[r²SCAN] Ho₅Tl₃ (C2/m): density = 10.51 g/cm³, energy above competing phases = 5 meV/atom, states at Fermi level = 0.83 per eV per atom